First-principles data

Formula  Case  Method  Remark  Depth of the projectile (at 25.9 fs) [Å]  Depth of the projectile (at 30.1 fs) [Å]  Depth of the projectile (at 63.9 fs) [Å]  Depth of the projectile (at 78.6 fs) [Å]  Depth of the projectile (at 89.9 fs) [Å]  Depth of the projectile (at 119.6 fs) [Å]
bare W(110)  one impact of a neutral 50 eV Ar atom, incident at 75° from the normal, on a line that passes 1.83 Å from W at the top and 1.43 Å from W at the top, slab at 0 K, depths below the host's highest atom, negative above it  r2SCAN molecular dynamics  one trajectory, not a mean  -3.23  -3.07  -1.93  -1.80  -1.98  -3.02